| formula | space group | system | method | remark | result |
|---|---|---|---|---|---|
| anti-CdI2-type Ti$_{2}$O | P-3m1 | - | DFT-PBE | doubtful: it includes the strain energy of another functional's geometry | ΔH$_{f}$ -1.80 eV per atom |
| LaBiFe$_{2}$O$_{6}$ | R3 | FM state | rVV10+U | - | largest local magnetic moment (spin contribution) 4.295 Bohr magnetons |